Calculated properties

crystal; system; method; remark; ratio of the interatomic potential to the unscreened nuclear Coulomb repulsion at 1 Å; ratio of the interatomic potential to the unscreened nuclear Coulomb repulsion at 1.1 Å
an isolated pair of neutral Re and Tl atoms; lowest electronic state found, the interaction energy over the bare nuclei's repulsion; scalar-relativistic r2SCAN; not checked against measurements; 0.00395; 0.00277